According to LDA, an InAlBSb3(010) slab [Cm, monoclinic] (6.2 Å film) has an EA of 4.80 eV.
At the HSE06 level, a RbGaPH(11-20) slab [P3m1, trigonal] (3.9 Å film) shows an EA of 1.14 eV.
According to r2SCAN, a (100) slab of potassium gold bromide KAuBr3 [C2/m, monoclinic] (16.2 Å film) has an EA of 5.10 eV.
At the PBEsol level, the (110) surface of Zn2OSe [I-42d] (5.4 Å film) shows an EA of 4.19 eV.
According to PBEsol, a (001) slab of beryllium phosphide BeP2 [P2_1/c, monoclinic] (6.9 Å film) has an EA of 3.95 eV.
According to PBEsol, a (110) slab of rubidium uranium gold telluride RbUAuTe3 [Cmcm, orthorhombic] (12.5 Å film) has an EA of 4.15 eV.
At the LDA level, a nanosheet of TeSe2 [R-3m, rhombohedral] (2 layers) shows an EA of 5.36 eV.
According to HISS+SOC, an ordered Ba0.5Ca0.5As(11-20) slab [P-6m2, hexagonal] (14.2 Å film) has an EA of 2.62 eV.
At the PBEsol level, an InSbSe2(10-10) slab [R-3m, rhombohedral] (9.6 Å film) shows an EA of 4.17 eV.
At the PBEsol level, a (100) slab of strontium copper nickel fluoride SrCuNiF6 [C2, monoclinic] (8.1 Å film) shows an EA of 6.00 eV.
According to N12-SX, a (110) slab of sodium oxide NaO [Cmce, orthorhombic] (8.6 Å film) has an EA of 1.08 eV.
At the mBEEF level, a Rb2HgGeSe4(100) slab [I-4, tetragonal] (11.6 Å film) shows an EA of 3.93 eV.